We ran r2SCAN meta-GGA on Ti substituting for Si at the coincidence interface of Si-terminated CoSi2(111) with Ti(0001) (replacing one Si atom 0.9 Å from the interface, one solute per 0.86 nm², 7:12 commensurate surface cells, twist angle 10.9°, in-plane strains of -2.2% and -2.2% in Ti) (remark: not checked against measurements; an idealized interface, with no sites tried inside the Ti; the partner has distorted; the host has moments that may be an artifact; the interface was relaxed in a higher electronic state) and found that its segregation energy relative to a substitutional site in bulk CoSi2 (negative = favorable segregation) is 1.31 eV.
We ran r2SCAN meta-GGA on S substituting Co at the Σ3 (112)[1-10] symmetric tilt GB in Fm3̄m fluorite CoSi2 (solute swapped for a Co atom 1.3 Å from the plane of the boundary, one per 1.04 nm² of boundary area) (remark: not checked against measurements) and found that its segregation energy relative to a substitutional site in bulk CoSi2 (negative = favorable segregation) is 0.73 eV.